compound  space group  system  method  remark  result
gaseous SnMe(OH)  -  name: hydroxo(methyl)tin  binary-encounter-Bethe (BEB) theory on G0W0 levels//ωB97X-D3(BJ)  not checked against measurements  total electron-impact ionization cross section at 10 eV 0.338 Å²; total electron-impact ionization cross section at 12 eV 0.902 Å²; total electron-impact ionization cross section at 15 eV 2.15 Å²; total electron-impact ionization cross section at 20 eV 4.44 Å²; total electron-impact ionization cross section at 30 eV 7.36 Å²; total electron-impact ionization cross section at 50 eV 9.48 Å²
amorphous In-Ga-Zn oxide (In:Ga:Zn = 3:2:1)  -  O atom (bonded to 2 In and 2 Ga; to 2 In and 1 Ga without the defect; 3.25 Å from the defect) at an O vacancy holding one H (charge -1; as H on metal; the missing O was bonded to 2 In and 1 Ga; nearest metals Ga at 1.7 Å, In at 1.8 Å, In at 2.2 Å, Ga at 3.1 Å and Ga at 3.4 Å)  r2SCAN  not checked against measurements; a learned potential made the glass; it may ionize in a larger cell; metals trap two of the electrons, and in HSE06 such forms are almost never as stable as charge +1; without the cell's charged background, about 0.2 eV higher per unit of positive charge; with the core hole its sign may differ  O 1s binding energy shift in the initial-state approximation, relative to the O mean in the pristine film -0.23 eV; O 1s BE shift (initial state only, same atom, defective minus pristine) -0.08 eV
A-type lanthanum sesquioxide  -  N(O)-Si(La) associate, charge +3, at a 4-fold site of O, C1 symmetry, local vibrational mode: the 3rd highest of 5, mainly a stretch of O-Si  r2SCAN  its lab check passed, but had no case like this  harmonic frequency 857 cm^-1; harmonic wavenumber for ²⁸Si → ³⁰Si isotopic substitution at the Si atom of the defect 847 cm^-1; harmonic wavenumber after ¹⁶O → ¹⁸O isotopic substitution of one oxygen atom 1.65 Å from the defect's silicon 822 cm^-1
Li replacing Al at the 180° (101̄0) DW in wurtzite-phase AlN  -  zigzag IDB*, defect charge -2 e, 1 defect/185 Å² of domain wall, wall constrained to stay flat while moving  r2SCAN+rVV10  not checked against measurements; uncorrected for its images' field, which can attract the wall  ΔE‡ of the domain-wall step through the defect, easier direction 4.733 eV; barrier to the wall stepping through the defect in the less favorable direction 5.193 eV; largest overall uphill energy for the domain wall to get past the defect, easier of the two directions 6.300 eV; overall energy barrier for the domain wall to pass the defect, harder direction 6.300 eV
vapor-phase conversion of RhCl(PF₃)₂ and SiH(CH₃)₃ into RhH(PF₃)₂ and SiCl(CH₃)₃ by exchange of ligands  -  -  PBE0-D3(BJ)//ωB97X-D3(BJ)  not checked against measurements  ΔHr(T = 298 K) -19.0 kJ/mol
rutile titanium(IV) oxide  #136  Co(Ti), total magnetization (μB): 2 for q = +1, 1 for q = 0  r2SCAN  one charge is never the lowest (negative U); the same atoms are lower as another defect; one charge would lose its carrier to a band; depends on the cell's size; the host also self-traps holes; from an extrapolated curve; such barriers missed their lab check, and real ones can be far lower  ΔEb for hole capture, q = 0 (classical, from potential energy curves along the configuration coordinate) 0.18 eV; ΔEb for h⁺ capture (Marcus), initial charge state 0 0.18 eV
a-SiO₂ at a surface coverage of 4.1 OH/nm²  -  reaction O-H* + O-Ge(OH)3* → (O)2Ge(OH)2* + H2O (condensation; following O-H* + GeCl4 → O-GeCl3* + HCl and then O-GeCl3* + H2O → O-GeCl2(OH)* + HCl and then O-GeCl2(OH)* + H2O → O-GeCl(OH)2* + HCl and then O-GeCl(OH)2* + H2O → O-Ge(OH)3* + HCl; the grafted Ge is bonded to one O of the surface), 1.45 nm² surface cell  HSE06-D3(BJ)//r2SCAN+rVV10 with a CCSD(T) cluster correction  not checked against measurements; one patch of a glass that a learned potential made  ΔE_rxn (to separated products) 0.20 eV
aluminum-doped zinc blende ZnO, 8.33% of cation sites, with vacancy compensation on 4.17% of cation sites  -  no applied stress, one SQS realization with cell contents Zn₄₂Al₄O₄₈  r2SCAN+rVV10  -  average effective coordination number of Zn 3.9; mean bond length at Zn sites 1.962 Å; average effective coordination number of Al 3.9; mean bond length at Al sites 1.776 Å; average effective coordination number of O 3.7; mean bond length at O sites 1.936 Å